Computed values

α-cristobalite SiO₂(101) surface with 4.9 single silanol groups per nm², surface O atom (bonded to H and Si, and to Hf of the adsorbate; level with the adsorbate-free surface's top heavy atom) beside the adsorbed product of the step O-Hf(C5H5)(NMe2)2* → O-Hf(C5H5)(NMeCH2)* + HNMe2 (earlier: HfCp(NMe2)3 binds at O-H and loses NMe2 as HNMe2), adsorbed at an areal density of 0.61/nm² by r²SCAN on r²SCAN+rVV10 geometries (remark: the product may have lower forms) → O Bader charge (ground state) -1.47 e, Bader charge of O with the core hole (hole charge included) -1.05 e